When MgPH (Ama2) is calculated with r2SCAN, the ρ_calc is 1.77 g cm⁻³, the energy above the convex hull of competing phases is 41 meV atom⁻¹ and the cohesive energy per atom is 2.91 eV atom⁻¹.
We ran r2SCAN on AgCa2LaS4 (Cmmm) and found that its atomic volume is 23.6 A^3/atom.
We ran r2SCAN on OsTbPO (P4/nmm) (remark: 4f moments left out) and found that its net spin moment is 0.00 μB per atom.
We ran r2SCAN on SnRu2Mg2 (I4/mmm) and found that its atomic volume is 16.6 A^3/atom.
We ran PBEsol on CdY3O (Pm-3m) and found that its product λ⟨ω²⟩ of EPC constant and mean square phonon frequency is 125 meV² and its ωln is 17.4 meV.
We ran r²SCAN+rVV10 on KH4ClF4 (R3) and found that its theoretical smallest valence-to-conduction band separation at the same k-point is 6.62 eV.
When PbHf3 (I4/mmm) is calculated with r2SCAN, the net spin moment is 0.00 μB per atom.
We ran r²SCAN, of the electrons alone on ReSeS (F-43m) and found that its refractive index n is 3.656 and its optical birefringence is 0.000.
We ran the Bethe-Salpeter equation (on r²SCAN's bands) on SnSrS3 (Pnma) and found that its Bethe-Salpeter binding energy Eb of the first singlet exciton is 0.160 eV and its offset above S1 of the lowest singlet exciton that is not optically dark is 52 meV.
We ran r²SCAN+rVV10 on Pb2CO3F2 (Cm) and found that its net spin moment is 0.00 μB per atom.
We ran r2SCAN on KBF4 (I-42m) and found that its electronic part of the relative permittivity (εel) is 1.73.
When BiLi7O6 (R3) is calculated with r²SCAN, averaged at 300 K, the average hole effective mass is 6.38 m_e.
When Li5P (R3m) is calculated with r2SCAN, the atomic volume is 17.5 A^3/atom.
When AlZrF7 (Cmme) is calculated with r2SCAN, the net spin moment is 0.00 μB per atom.
We ran r2SCAN on MgAlP8 (P-1) and found that its enthalpy of formation is -0.28 eV atom⁻¹.
We ran r2SCAN on Rh2KSb2 (I4/mmm) and found that its room-temperature resistivity is 32.1 micro-ohm cm.